{"compound": "EtCp adsorbed on Si-terminated CoSi2(111)", "method": "rev-vdW-DF2", "smallest bond length between C of the adsorbate and Si of the surface [Å]": 1.98, "smallest bond length between C of the adsorbate and Co of the surface [Å]": 2.11, "longest C-C bond length in the adsorbate [Å]": 1.53}
{"compound": "wurtzite GaN carrying Be on the cation sublattice at 2.08% site occupancy and O on the anion sublattice at 2.08% site occupancy", "system": "fully relaxed, one Ga₄₇BeN₄₇O SQS, uniform switching through the layered hexagonal (P6_3/mmc) structure", "method": "r2SCAN+rVV10", "mean anion displacement relative to the cations [Å]": 1.275, "effective charge of an anion over its travel [e]": -2.94}
{"compound": "rutile TiO₂", "system": "iridium substitutional on titanium", "method": "hybrid DFT (HSE06)", "highest stable charge state [e]": 3, "q_min (lowest stable charge state) [e]": -1}
{"compound": "bare AlN(10-10)", "system": "band of the symmetric C-H stretch of CH3 bonded to Si (2 modes per cell) at the reacting site after the step SiMe3(NMe2) → SiMe3* + NMe2*, 0.9 nm² per periodic cell", "method": "r2SCAN+rVV10", "remark": "the product may have lower forms", "mean harmonic wavenumber weighted by IR intensity [cm-1]": 3010, "Morse-estimated fundamental ν01 [cm-1]": 2883, "vibrational wavenumber in the harmonic approximation with hydrogen exchanged for deuterium [cm-1]": 2166}
{"compound": "Fe(acac)3/Cu(111) (bare surface)", "system": "molecular adsorption, coverage 0.67 nm⁻²", "method": "r2SCAN+rVV10", "remark": "this method missed its lab check; partly dissociated, with a bond stretched by over 18%", "ΔE_ads (negative means binding) [eV]": -2.06}
{"compound": "single Ta atom on defective monolayer h-BN (free-standing, 4-atom vacancy: one B and its three first neighbours)", "system": "landing site, 68 atoms in the sheet supercell", "method": "r2SCAN+rVV10", "highest occupied eigenvalue aligned to the electrostatic vacuum potential on the atom's side [eV]": -3.85, "lowest unoccupied molecular orbital (LUMO) energy with respect to the vacuum on the atom's side of the sheet [eV]": -2.56}
{"compound": "HfO2 on Ga-terminated GaAs(001)", "system": "O atom (bonded to 2 Ga at 1.90 Å and 1 Hf at 2.08 Å; at the interface) in a stack", "method": "HSE06 ΔSCF", "remark": "atoms' shifts narrowly missed their lab check; one small model of the interface", "O 1s binding energy shift relative to the average inside the amorphous HfO₂ [eV]": 0.33}
{"compound": "gaseous CrOF3", "system": "name: trifluorooxochromium", "method": "ωB97M-V//ωB97X-D3(BJ)", "remark": "not checked against measurements; unsure, as CCSD(T) disagrees; the double hybrid and the other functionals disagree", "vertical ionization energy [eV]": 12.03, "IE_ad [eV]": 11.56}
{"compound": "Pt2CdZn", "space_group": "P4/mmm", "system": "(100) top surface, current along [010], single crystal with fully diffuse surfaces", "method": "r2SCAN + a Boltzmann size-effect model", "remark": "not checked against measurements; its bulk resistivity comes from a calculation that missed its lab check", "resistivity at 295 K for a film thickness of 5 nm [μΩ·cm]": 22.0, "resistivity at 295 K for a film thickness of 10 nm [μΩ·cm]": 13.2, "resistivity at 295 K for a film thickness of 20 nm [μΩ·cm]": 8.49}
{"compound": "Si(111) with one Cl on each top Si atom", "system": "etch step H(g) → H (on the site's own Si), with the surface's Si-Si (the named bond) parted (the first reaction of H• near the Si-Si back bond of (*Si)2SiCl2; once the site has reacted with 1 Cl2), 1.15 nm² slab cell", "method": "RPBE//r2SCAN+rVV10", "remark": "not checked against measurements; an adsorbed atom starts beneath the surface; includes the strain of a crowded layer", "initial-state adsorption energy E_ads (negative values indicate binding) [eV]": 0.07}
{"compound": "C15 CaAl₂", "space_group": "No. 227", "system": "(110)-oriented single crystal, current in the (110) plane at 90° to [1-10], completely diffuse boundary scattering at the surfaces", "method": "r2SCAN + a Boltzmann size-effect model", "remark": "not checked against measurements; its bulk resistivity comes from a calculation that missed its lab check", "resistivity of a 5 nm wide square wire at 295 K [μΩ·cm]": 39.8, "resistivity of a 10 nm wide square wire at 295 K [μΩ·cm]": 24.3, "resistivity of a 20 nm wide square wire at 295 K [μΩ·cm]": 16.6}
{"compound": "gas-phase reaction AlH(CH3)I → AlHI + CH3", "method": "a collision-limit estimate on r2SCAN-D4//PBE0-D3(BJ) with Lindemann falloff", "remark": "not checked against measurements", "lg(k_upper / s⁻¹) at 300 °C, 100 Pa of N₂": -11.8}
{"compound": "pre-abstraction complex for Zn(C₂H₅)₂ + H → Zn(CH₃CH)(C₂H₅) + H₂ (gas phase)", "system": "doublet state", "method": "ωB97X-D3(BJ)", "S_rel (298 K, 1 bar, separated reactants as zero) [J/(mol K)]": -79.6, "length of the extra zinc-hydrogen bond connecting the two reaction partners [Å]": 1.55, "Zn-H Mayer bond order (extra bond between the reactants)": 0.94, "overall charge on the first reactant's atoms by Hirshfeld (stockholder) partitioning [e]": 0.19, "total spin population on the atoms of the first reactant": 0.98}
{"compound": "substoichiometric polar Pca2_1 Hf₀.₂₅Zr₀.₇₅O₂ with uncompensated oxygen vacancies occupying 3.12% of the O sublattice", "system": "zero external stress, random alloy modelled by one Zr₂₄Hf₈O₆₂ SQS", "method": "DFT (r2SCAN)", "remark": "not checked against measurements", "Hill-averaged bulk modulus [GPa]": 202, "GH [GPa]": 106}
{"compound": "clean m-HfO₂(001)", "system": "Cl atom (in Cl3Ti; bonded to Ti) of reacted TiCl4 (split into Cl3Ti (on Hf and O) and Cl (on Hf)), surface concentration Γ = 0.95 nm⁻²", "method": "HSE06 ΔSCF on r2SCAN+rVV10 geometries", "remark": "not checked against measurements; the surface is metastable, as it has a lower form; other products may be lower", "Cl 2p3/2 BE shift (reference: Cl attached to Ti in TiCl₄ vapor) [eV]": -1.61}
{"compound": "amorphous mixed oxide of indium, gallium and zinc in the atomic proportions 4:1:1", "system": "O atom (bonded to 3 In and 1 Zn; 3.71 Å from the defect) at an O vacancy (charge +2; the missing O was bonded to 1 In, 1 Ga and 2 Zn; nearest metals In at 2.3 Å, Zn at 2.4 Å, Zn at 2.5 Å, Ga at 3.1 Å and Zn at 3.2 Å)", "method": "DFT (r2SCAN)", "remark": "not checked against measurements; a learned potential made the glass; includes a lasting rearrangement of the glass; without the cell's charged background, about 0.2 eV higher per unit of positive charge; with the core hole its sign may differ", "initial-state O 1s core-level shift (CLS) from the mean O binding energy in the defect-free film [eV]": -0.14, "initial-state ΔBE(O 1s) vs. the same atom without the defect [eV]": 0.01}
{"compound": "Ge–Si bond cleavage in GeH₂(SiH₃)-SiH₃ (a cluster model of SiGe) by F⁻ in aqueous solution", "system": "reactants plus 3 explicit H2O, etchant conc. 1 M, direct non-adduct route", "method": "ωB97M-V/SMD//B3LYP-D4", "remark": "this method missed its lab check; ωB97M-V's barriers for Ge and SiGe are far above those from measured etch rates", "free energy of activation ΔG_act (25 °C, max. rise from reactants or any prior minimum) [kJ/mol]": 168.5, "per-bond log10 TST rate (rate in s⁻¹) for 1 M etchant at T = 25 °C": -16.7, "log_10 of the per-bond second-order Eyring rate constant (M⁻¹ s⁻¹) at 25 °C in the dilute limit": -16.7}
{"compound": "amorphous MoO₃ with 4.1 OH/nm² (model of the native oxide on Mo)", "system": "reaction Hf(NMe2)4 → Hf(NMe2)3* + NMe2* (Hf(NMe2)4 = tetrakis(dimethylamido)hafnium), in-plane cell area 1.46 nm²", "method": "r2SCAN+rVV10", "remark": "not checked against measurements; one patch of a glass that a learned potential made", "adsorbed-product state energy with respect to the isolated reactants [eV]": -3.20}
{"compound": "W", "space_group": "No. 229", "system": "substitutional Ru on the W site at the 1/2⟨111⟩ 71° mixed dislocation, slip vector 1/2⟨111⟩ on (110), line sense along ⟨111⟩, one defect per 8.2 Å of dislocation length", "method": "r2SCAN on PBEsol geometries", "remark": "this method missed its lab check", "segregation energy to the dislocation, sign chosen so that positive means attraction [eV]": 1.13}
{"compound": "exchange reaction WCl₆(g) + AlH(CH₃)₂(g) → WHCl₅(g) + Al(CH₃)₂Cl(g)", "method": "ωB97M-V//ωB97X-D3(BJ)", "remark": "not checked against measurements", "enthalpy of reaction at 298 K [kJ/mol]": -105.3, "ΔG of reaction at 100 °C and 1 bar [kJ/mol]": -117.7, "ΔG of reaction at 200 °C and 1 bar [kJ/mol]": -121.0, "ΔG of reaction at 300 °C and 1 bar [kJ/mol]": -124.3, "ΔG of reaction at 400 °C and 1 bar [kJ/mol]": -127.5}
{"compound": "O at the Ru/TiN coincidence phase boundary, (0001) plane of Ru against the N-terminated (111) plane of TiN", "system": "one solute per 1.01 nm² of interface, lattice-matched at 16:13 surface cells with a 13.9° twist, mismatch strain of 0.3% and 0.3% taken up by TiN", "method": "DFT-PBEsol", "remark": "the same calculation in r2SCAN missed its lab check; an idealized interface, with no sites tried inside the TiN", "Rice-Wang strengthening energy per solute atom (positive = strengthening, negative = embrittling), solute remaining on the Ru surface [eV]": -2.49}
{"compound": "gaseous PdCp(NH2)⁺", "system": "doublet, cation of: amido(cyclopentadienyl)palladium", "method": "ωB97X-D3(BJ)", "q_Hirshfeld(Pd) [e]": 0.74, "Hirshfeld (stockholder) charge of coordinated cyclopentadienyl [e]": 0.24, "net charge on the amido ligand from Hirshfeld population analysis [e]": 0.02, "Hirshfeld spin density on Pd": 0.34, "integrated spin density on the cyclopentadienyl moiety (Hirshfeld partitioning)": 0.09, "Hirshfeld spin population on the NH2 ligand": 0.57}
{"compound": "amorphous mixed oxide of indium, gallium and zinc in the atomic proportions 10:1:1", "system": "O atom (bonded to 4 In; 2.79 Å from the defect) at an O vacancy holding one H (charge -1; as H on metal; the missing O was bonded to 2 In and 1 Ga; nearest metals Ga at 2.0 Å, In at 2.7 Å, In at 3.0 Å, In at 3.1 Å and In at 3.4 Å)", "method": "DFT (r2SCAN)", "remark": "such values missed their lab check; a learned potential made the glass; it may ionize in a larger cell; metals trap two of the electrons, and in HSE06 such forms are almost never as stable as charge +1; includes a lasting rearrangement of the glass", "nuclear quadrupole coupling constant C_Q of ¹⁷O [MHz]": -2.93, "electric field gradient asymmetry parameter": 0.26}
{"compound": "fluorinated wurtzite ZnO(10-10), with 11.9 F per nm²", "system": "Cl atom (in Cl3Hf; bonded to Hf, and to 2 Zn of the surface) of reacted HfCl4 (split into Cl3Hf (on F, O and Zn) and Cl (on Zn)), surface concentration Γ = 0.75 nm⁻²", "method": "r2SCAN+rVV10", "remark": "the surface is metastable, as it has a lower form; other products may be lower", "internuclear distance of the chlorine-hafnium bond [Å]": 2.70, "shortest Cl–Zn bond length to the surface [Å]": 2.42, "largest Cl(adsorbate)–Zn(surface) bond distance [Å]": 2.49, "height along the surface normal, measured from the adsorbate-free slab's topmost heavy atom [Å]": 0.4}